Computed values

Q: What does r²SCAN give for P substituting for N (site 1 of 2) in Sc5N4 [R-3m] (6.25% P)?
A: The unit-cell parameter a is 3.241 angstrom, the unit-cell edge length c is 39.63 angstrom, the average distance from the dopant site to its 6 nearest neighbors is 2.426 angstrom and the ΔV/V (per-atom volumes) is 3.235 %.

Task: estimate the HSE result for CuGaSTe [Cc].
Answer: unit-cell parameter a 8.070 angstrom, b 8.072 angstrom, unit-cell edge length c 6.842 angstrom, ρ_calc 5.322 g cm⁻³, average nearest-neighbour interatomic distance 2.391 angstrom and lattice angle β of the conventional cell 124.9 deg

Task: estimate the r²SCAN result for the point defect Co_Ir (site 2 of 3) in trigonal Sc3Ir2Ni [P-3m1, #164] (site fraction 1/12).
Answer: unit-cell parameter a 4.514 angstrom, unit-cell edge length c 11.04 angstrom, average distance from the dopant site to its 8 nearest neighbors 2.747 angstrom and ΔV/V (per-atom volumes) -0.508 %

Q: What does GGA-PBEsol give for the point defect Zn_Cu in chalcopyrite copper gallium telluride (+2% biaxial strain in the (001) plane, 1/8 doping)?
A: The unit-cell parameter a is 6.104 angstrom, the unit-cell edge length c is 11.82 angstrom, the average distance from the dopant site to its 4 nearest neighbors is 2.646 angstrom and the ΔV/V (per-atom volumes) is 1.260 %.

Task: estimate the r²SCAN result for Fe substituting for Ru (site 4 of 4) in Ru7Ir3 [P-6m2] (4.76% Fe).
Answer: unit-cell parameter a 2.710 angstrom, unit-cell edge length c 21.52 angstrom, average distance from the dopant site to its 12 nearest neighbors 2.671 angstrom and ΔV/V (per-atom volumes) -0.292 %

Q: What does r²SCAN give for the point defect P_Te (4-fold site) in orthorhombic Sc4N2Te3 [Pnma, #62] (site fraction 1/12)?
A: The unit-cell parameter a is 6.822 angstrom, the b is 11.12 angstrom, the unit-cell edge length c is 10.54 angstrom, the average distance from the dopant site to its 4 nearest neighbors is 2.738 angstrom and the ΔV/V (per-atom volumes) is -1.949 %.

Task: estimate the HSE result for the point defect Cl_F (site 3 of 3) in monoclinic CaVF5 [C2/c, #15] (site fraction 1/20).
Answer: unit-cell parameter a 9.253 angstrom, b 6.476 angstrom, unit-cell edge length c 7.675 angstrom, mean nearest-neighbor distance dNN of the dopant site 2.300 angstrom and ΔV/V (per-atom volumes) 2.118 %

Q: What does r²SCAN give for tetragonal YPt3P [I4mm, #107]?
A: The unit-cell parameter a is 3.983 angstrom, the unit-cell edge length c is 10.93 angstrom, the ρ_calc is 13.51 g cm⁻³, the average nearest-neighbour interatomic distance is 2.425 angstrom and the separation of the closest pair of atoms is 2.225 angstrom.

Task: estimate the r²SCAN result for the point defect Sn_Si (site 3 of 6) in trigonal ordered Ge0.25Si0.75 [P3m1, #156] (site fraction 1/24).
Answer: unit-cell parameter a 3.892 angstrom, unit-cell edge length c 12.86 angstrom, average distance from the dopant site to its 4 nearest neighbors 2.525 angstrom and ΔV/V (per-atom volumes) 1.910 %

Q: What does r²SCAN give for Ag substituting for Si in Nb3Si2 [P4/mbm] (1 in 12)?
A: The unit-cell parameter a is 6.770 angstrom, the unit-cell edge length c is 3.505 angstrom, the average distance from the dopant site to its 9 nearest neighbors is 2.714 angstrom and the ΔV/V (per-atom volumes) is 1.167 %.

Q: What does GGA-PBEsol give for the point defect Cu_Ru (site 3 of 3) in rhombohedral Ru3Rh3Co [R3m, #160] (16.7% Cu doping)?
A: The unit-cell parameter a is 2.651 angstrom, the unit-cell edge length c is 44.85 angstrom, the average distance from the dopant site to its 12 nearest neighbors is 2.638 angstrom and the ΔV/V (per-atom volumes) is -0.766 %.

Q: What does GGA-PBEsol give for orthorhombic InMnF3 [Ama2, #40] (remark: not the ground state)?
A: The unit-cell parameter a is 4.060 angstrom, the b is 13.47 angstrom, the unit-cell edge length c is 6.582 angstrom, the ρ_calc is 4.184 g cm⁻³, the average nearest-neighbour interatomic distance is 2.056 angstrom and the separation of the closest pair of atoms is 1.955 angstrom.